Calculated properties

## tetragonal niobium oxide (NbO2) (I41/amd)
rSCAN results
remark: doubtful: it includes the strain energy of another functional's geometry
E_form: -2.79 eV atom⁻¹
expt.: NbO2 (I41/a): formation enthalpy -799.3 kJ/mol (298 K)

## Zr2SeTe3 (P-3m1)
PBE+D3(BJ) results
E_form: -0.88 eV atom⁻¹